crystal, system, theory, longest Ru–P bond in the adsorbed species [Å], longest F–P bond in the adsorbed species [Å]
Ru(PF3)5 on the (0001) surface of ruthenium precovered with 1.9 PF3 species per nm², slab area 1.59 × 10⁻¹⁴ cm² per cell, rev-vdW-DF2, 2.26, 1.59